| Compound | Space group | System | Method | Remark | Result |
|---|---|---|---|---|---|
| Ba4BiTe2Br | I4/mmm | - | r2SCAN | without LO-TO splitting | highest optical phonon frequency at Γ 102 cm-1 |
| Zn2Hg2Se3Te | P3m1 | on the lattice of Cd2Hg2Se3Te | HSE06 | - | calculated E_gap 0.35 eV |
| Zr2SSeTe2 | P3m1 | +1% uniaxial strain along [11-20] | HSE06+D3(BJ) | - | N(E) within ~0.2 eV of E_F 0.101 states/eV per atom; strain-induced change in total energy 0.649 meV/atom; uniaxial stress σ (positive in tension) 0.839 GPa |
| Ag3SO4F | P-43m | -1% uniaxial strain along [110] | HSE06 | - | softest optical mode frequency at q = 0 (negative if unstable) 41.66 cm-1 |
| FrNa2AsS4 | I-42m | - | PBEsol | - | average volume per atom 28.4 Å³/atom |
| MgRhNi2C (magnesium rhodium nickel carbide) | P4/mmm | on the lattice of MgCoNi2C | LDA (VWN) | - | net magnetic moment μ 0.00 μB/atom |
| Ni6CoSb (nickel cobalt antimonide) | P-6m2 | - | LDA | - | net magnetic moment μ 0.41 μB/atom |
| GaAl5SbAs5 | P3m1 | -4.5% biaxial strain in the (0001) plane | GW (G0W0 from HSE06) | - | calculated direct band gap 1.439 eV |
| Pt3PdSi2 | C222 | - | HSE06 | - | Θ_D (elastic) 305.2 K |
| Ga2BP3 | Cmc21 | +0.75% uniaxial strain along [010] | r2SCAN | - | average volume per atom 17.0 Å³/atom |
| Sc2GeS4 | R-3m | - | MACE-MPA-0+D3(BJ) (machine-learned potential) | - | Hill-averaged shear modulus G_H 5.36 GPa; Young's modulus (Voigt–Reuss–Hill average) 15.32 GPa; elastic stiffness coefficient c11 63.98 GPa; elastic stiffness coefficient c12 36.19 GPa; elastic stiffness coefficient c13 21.32 GPa; elastic stiffness coefficient c33 47.59 GPa |
| Cd3Hg3Se2S4 | Cm | - | r2SCAN | - | heat of formation -0.51 eV atom⁻¹ |
| Zn-Pt-In compound ZnPt2In | Pmm2 | - | PBEsol | - | polycrystalline transverse sound velocity 1.457 km s⁻¹; Θ_D (elastic) 196.1 K |
| SnPbSi2O8 | Cmmm | - | PBEsol | doubtful: two programs disagree under PBEsol | directionally averaged lattice thermal conductivity κ_L at 300 K 11.02 W/(m K); average lattice thermal conductivity of the isotopically pure crystal at 300 K 11.16 W/(m K) |
| La3C2 (lanthanum carbide) | P-3m1 | - | PBEsol | - | electron-phonon resistivity at 300 K 130.3 uOhm cm |
| Al2Ga2SbAs3 | Pmm2 | +0.75% biaxial strain in the (001) plane | MACE-MPA-0+D3(BJ) (machine-learned potential) | - | strain-induced change in total energy 0.671 meV/atom; average in-plane stress (tensile positive) 0.581 GPa |